perovskite-phase SrZrO₃ with 2 niobium substituted for zirconium and 1 strontium vacancy for every 8 formula units (most favorable arrangement found, cell and ions relaxed, space group P1, pseudo-cubic axes with a ≤ b ≤ c, monodomain fixed-strain response at 0 K) was studied in PBEsol (remark: not checked against measurements; the cell is polar, so this may be a frozen ferroelectric's response), where its εr along b between E = −1 and +1 MV/cm equals 59.2, its induced polarisation along the b axis at 1 MV/cm, in the stiffer sense equals 5.10 μC cm⁻², its b-axis energy storage density (ESD) at 1 MV/cm in the stiffer sense equals 2.50 J/cm³, its b-axis polarization induced by a 1 MV/cm field of the softer polarity equals 5.22 μC cm⁻² and its ESD at 1 MV/cm along b (softer bias polarity) equals 2.58 J/cm³.
The reaction Y* + F* + SiBr4(g) → YBr* + SiFBr3(g) at a top Y atom (originally bonded to 8 F) on YF3(010) (1.66 nm² cell) was studied in ωB97M-V//r2SCAN+rVV10 (remark: not checked against measurements), where its reaction energy for uptake of the ligand equals -0.50 eV.
Within HSE06, Pt on Si's site next to S on Si's site in diamond cubic Si in Fd-3m (charge +1, spin 1/2, about C1 symmetry, nucleus: Si with 4 Si at 2.35 to 2.36 Å, 5.94 Å from the atom with the most spin) (remark: the isotropic part lacks core polarization) is found to have a ²⁹Si A-tensor principal component of least magnitude of -21.9 MHz, a ²⁹Si A-tensor principal component of second-largest magnitude of -22.5 MHz and a ²⁹Si principal hyperfine coupling constant of largest magnitude of -35.2 MHz.
a regular Al–O bond near the Al₂O₃/In-terminated InAs(001) interface (2.4 Å into the amorphous Al2O3 from interface 1, the upper cation-terminated (001) face of InAs against Al2O3, total charge 0, reaction: among the atoms of Al-O + H2, a step that breaks O-Al, O-Al, Al-O, Al-O, Al-O, Al-O and H-H and forms In-H, Al-O, Al-O, O-Al and O-H) was studied in RPBE (remark: one path at one site in one model; a more direct path may be much lower; HSE06 and r2SCAN have different tops; not checked against measurements), where its activation barrier in the forward direction equals 1.03 eV and its activation energy of the reverse reaction equals 0.93 eV.
Within PBEsol, the band of the antisymmetric deformation of CH3 bonded to N (mixed with the antisymmetric deformation of CH3 bonded to C; scissor of CH2 bonded to C and N; 4 modes per cell) at the reacting site before the step (O)2Hf(NEtMe)2* + H2O → (O)2Hf(NEtMe)(OH)* + HNEtMe (earlier: Hf(NEtMe)4 binds at O-H and loses NEtMe as HNEtMe, then the grafted group loses NEtMe as HNEtMe to another O-H) on OH-terminated amorphous SiO₂ (4.1 OH nm⁻²) (cell covering 1.5 square nanometres) (remark: not checked against measurements; one small patch, and a learned potential made the glass) is found to have an infrared intensity I⊥ (per cell, field perpendicular to the surface plane) of 7.1 km/mol.
Within r2SCAN, a Zn atom (bonded to 5 O; 3.49 Å from the defect) at interstitial H (charge -1; as a hydroxyl; nearest metals Ga at 2.6 Å, Ga at 2.6 Å, Ga at 2.8 Å, Ga at 3.4 Å and Zn at 3.4 Å) in amorphous In-Ga-Zn oxide (In:Ga:Zn = 2:3:1) (remark: not checked against measurements; a learned potential made the glass; it may ionize in a larger cell; metals trap two of the electrons, and in HSE06 such forms are almost never as stable as charge +1; without the cell's charged background, about 0.2 eV higher per unit of positive charge; with the core hole its sign may differ) is found to have an initial-state ΔBE(Zn 1s) vs. the Zn mean in the defect-free film of -0.39 eV and an initial-state ΔBE(Zn 1s) vs. the same atom without the defect of 0.14 eV.
A Zn atom (bonded to 4 O; 2.83 Å from the defect) at an O vacancy with one H 2.1 Å away (charge -1; as H on metal; the missing O was bonded to 1 Ga and 3 Zn; the metals nearest to the vacant site are Ga at 1.5 Å, Zn at 1.7 Å, Zn at 1.8 Å, Zn at 2.0 Å and Zn at 3.3 Å) in a-In–Ga–Zn–O with cation ratio In:Ga:Zn = 1:1:2 was studied in LAK on r2SCAN geometries (remark: such values missed their lab check; a learned potential made the glass; it may ionize in a larger cell; metals trap two of the electrons, and in HSE06 such forms are almost never as stable as charge +1), where its ⁶⁷Zn quadrupolar coupling constant C_Q equals 21.8 MHz.
Within r2SCAN+rVV10, the reaction C2H4(g) → C2H4* (addition to dangling bonds; one C atom bonds to each site) at two top atoms that face each other across a trough (bare Ge and bare Ge) on H-covered Ge(110) surface, apart from the reacting sites (cell cross-section 1.36 nm² parallel to the surface) (remark: this method missed its lab check on barriers) is found to have a transition-state energy relative to the adsorbed state of 0.21 eV, a TS energy vs. separated reactants of -0.34 eV, a reverse reaction barrier of 1.80 eV and an overall activation energy, largest rise from any state to a later one of 0.21 eV.
The reaction H* + H* → H2(g) (recombinative desorption) at two bonded surface atoms (Ga-H and N-H) on otherwise clean GaN(101̄0) at ε∥ = −1.5% (cell cross-section 1.28 nm² parallel to the surface) was studied in RPBE//r2SCAN+rVV10 (remark: r2SCAN+rVV10 missed its lab check on barriers), where its activation energy equals 2.45 eV and its reverse activation barrier measured from the adsorbed final state equals 0.80 eV.
Within optB88-vdW//rev-vdW-DF2, HCOOH* → HCO* + OH* on the Rh(111) surface with 1.9 (EtCp) nm⁻² preadsorbed (1.57 nm² of surface per periodic cell) (remark: the same calculation in rev-vdW-DF2 missed its lab check on clean surfaces' barriers) is found to have an intrinsic activation energy of the surface step, from the adsorbed reactant of 0.36 eV and a reverse activation barrier from the separately adsorbed products of 0.55 eV.
Co(CO)2 adsorbed on Al/Co-terminated CoAl(110) precovered with 5.5 AlCl per nm² (0.91 nm² cell) was studied in optB88-vdW//rev-vdW-DF2 (remark: the same calculation in rev-vdW-DF2 missed its lab check on clean surfaces; the layer rearranges into a higher form than its reference, and a lower one may exist), where its formation energy ΔEf with respect to solid cobalt and gaseous CH₄, H₂O and H₂ equals 1.74 eV.
An ordered monolayer of the amine C6H7N (R-NH2 → RNH2*, R = phenyl) on clean alpha-Al₂O₃ (11̄02) (areal density 4.11 nm⁻², 2-molecule supercell) was studied in optB88-vdW on rev-vdW-DF2 geometries (remark: not checked against measurements), where its average reaction energy per adsorbate (uncoated surface and gas as reference, negative = favourable) equals -2.04 eV.
An In atom (neighbours O at 2.05, 2.06, 2.15, 2.18 and 2.28 Å; nearest metal Ga at 2.86 Å; 2.43 Å from the defect) at an O vacancy (charge +2; the missing O was bonded to 4 In; nearest metals In at 2.3 Å, In at 2.4 Å, In at 2.6 Å, In at 2.7 Å and Ga at 3.3 Å) in a-In–Ga–Zn–O with cation ratio In:Ga:Zn = 3:2:1 was studied in HSE06 on r2SCAN geometries (remark: such values missed their lab check, which had only other elements; a learned potential made the glass; the structure isn't a minimum in HSE06), where its C_Q (e²qQ/h) of ¹¹⁵In equals 276 MHz and its ηQ equals 0.75.
Within ωB97X-D3(BJ), the transition state of the gas-phase abstraction Ru(PhEt)(chd) + F → Ru(cyclo[C(CHCH3)CHCHCHCHCH])(chd) + HF (doublet path; PhEt: ethylbenzene, chd: 1,3-cyclohexadiene) is found to have a distance between the C and H atoms of the bond being broken of 1.37 Å, a breaking-bond C-H MBO of 0.50, an incipient F–H bond distance of 1.18 Å and a F–H Mayer bond order (forming bond) of 0.44.
the cleavage of the Si–Br bond in Si(SiH₃)₃–Br (a cluster model of halogen-etched silicon) by HF in aqueous solution (microsolvated by 6 extra waters, 1 mol/L etchant, associative route) was studied in ωB97M-V/SMD//B3LYP-D4 (remark: this method missed its lab check; the change with temperature is unreliable; rough, as its top isn't a saddle), where its largest free energy barrier at 80 °C measured from the reactants or any preceding minimum equals 44.0 kJ/mol and its log10 of the reaction rate per bond in 1/s from the Eyring equation at 80 °C with 1 M etchant equals 6.4.
Within HSE06, a Sb atom occupying a Ge lattice site next to a Ge vacancy defect in tetragonal GeO₂ (lowest-energy configuration for each charge state) (remark: the supercell may bias an open shell's anisotropy; not checked against measurements) is found to have a minimum principal component of the elastic dipole tensor, charge state -2, Fermi level at the valence band maximum (positive for expansion) of 11.3 eV, a median eigenvalue of Pij for q = -2 and EF = Ev (positive = lattice expansion) of 20.0 eV and a largest eigenvalue of the defect force-dipole tensor at charge -2, with the Fermi level at the valence band edge (positive when the defect expands the lattice) of 21.3 eV.
An Al atom occupying a Si lattice site next to a N vacancy defect in β-Si₃N₄ (at the N site with 3 Si neighbors (average distance 1.73 Å), spin moment 0 μB in the 0 charge state and 1 μB in the -1 charge state) was studied in DD-r2SCAN + one-dimensional multiphonon theory with HSE06 coupling (remark: from an extrapolated curve; such values missed their lab check badly, and real capture can be far faster), where its direct non-radiative multiphonon capture cross-section for electrons at 300 K, defect initially in charge state 0 equals 8.2e-21 cm².
Within r2SCAN, a Ga atom (bonded to 4 O; 3.21 Å from the defect) at an O vacancy (charge +2; the missing O was bonded to 1 In, 1 Ga and 1 Zn; nearest metals Zn at 2.5 Å, In at 2.8 Å, Ga at 2.9 Å, Ga at 3.2 Å and Zn at 3.3 Å) in a-In–Ga–Zn–O with cation ratio In:Ga:Zn = 1:2:1 (remark: not checked against measurements; a learned potential made the glass; without the cell's charged background, about 0.2 eV higher per unit of positive charge; with the core hole its sign may differ) is found to have an initial-state ΔBE(Ga 1s) vs. the Ga mean in the defect-free film of 0.57 eV and an initial-state ΔBE(Ga 1s) vs. the same atom without the defect of 0.17 eV.
the product complex of the gas-phase protolysis Rh(acac)(cod) + HN(CH3)2 → Rh(N(CH3)2)(cod) + Hacac (singlet; Hacac: acetylacetone (enol), acac: acetylacetonate, cod: 1,5-cyclooctadiene) was studied in PW6B95-D3(BJ)//ωB97X-D3(BJ) (remark: not checked against measurements), where its 298 K enthalpy referenced to the isolated reactants equals 97.0 kJ/mol.
Within transition-state theory on RPBE//r2SCAN+rVV10, the ligand transfer F* + SiH4 → H* + SiH3F, which hands H to a top Hf atom (originally bonded to 5 F and 3 O) on fluorinated monoclinic HfO2(-111), with 18.3 F per nm² (1.31 nm² cell) (remark: r2SCAN+rVV10 missed its lab check on barriers; the starting site has a lower form; the surface is metastable, as it has a lower form) is found to have a log10 of the gas-surface reaction rate per open site in s⁻¹ at 1 Torr and 150 °C, gas phase as the initial state of -16.5, a log10 of the gas-surface reaction rate per open site in s⁻¹ at 1 Torr and 250 °C, gas phase as the initial state of -12.9 and a log10 of the gas-surface reaction rate per open site in s⁻¹ at 1 Torr and 350 °C, gas phase as the initial state of -10.5.
the metathesis reaction RuH(O)F₃ + SiH₄ → RuH₂(O)F₂ + SiH₃F in the gas phase was studied in ωB97X-D3(BJ) (remark: a species has a lower, rearranged form), where its ΔS_rxn at 298 K and 1 bar equals 16.9 J/(mol K) and its zero-point energy difference (products minus reactants) equals 2.7 kJ/mol.
Within optB88-vdW//rev-vdW-DF2, SiHI₂ on nickel-terminated δ-Ni₂Si(100) (axes b < a < c) with a pre-existing PF₃ coverage of 2.9 per nm² (1.05 nm² of surface per periodic cell) (remark: the same calculation in rev-vdW-DF2 missed its lab check on clean surfaces; the layer rearranges into a higher form than its reference, and a lower one may exist) is found to have a ΔEf (vs. HI(g), SiH₄(g), H₂(g)) of -3.56 eV.
Within PBEsol, Re2 cluster on Cu(111) (lowest total energy among the structures sampled, no cluster-surface reaction) (remark: the same calculation in r2SCAN+rVV10 missed its lab check) is found to have an energy released per atom when isolated adatoms aggregate into the cluster (positive if exothermic) of 1.75 eV, an adatom detachment energy (one atom, final state an isolated adatom) of 3.50 eV, an excess energy per atom relative to the bulk metal of 3.71 eV and an Eb = (E_slab + n E_atom − E_cluster/slab)/n of 5.07 eV.
Within BEEF-vdW on rev-vdW-DF2 geometries, an ordered monolayer of the phosphonic acid C18H39O3P (R-PO(OH)2 → RPO3* + H2, R = octadecyl) on bare Al(111) surface (remark: not checked against measurements; a thicker slab binds a little more weakly; a small difference, which magnifies errors; at one density or more, the molecules pull a cation off the surface, and may etch it) is found to have a reaction energy ΔEr per molecule inserted into the monolayer (from 4.15 to 4.84 molecules/nm², negative if downhill) of -8.0 eV.